DFT results

| formula | space group | system | functional | remark | dissociative adsorption barrier of gas-phase H2 (MLIP, on MLIP-relaxed structures) [eV] | transition-state energy for H2 dissociation (MLIP energies and geometries) [eV] |
|---|---|---|---|---|---|---|
| Rh6InAl4Sn | Pmmm, no. 47 | (001)-oriented surface | PET-MAD, on structures that it relaxed and DFT didn't | on (001), nearest to Rh | 1.09 | 1.09 |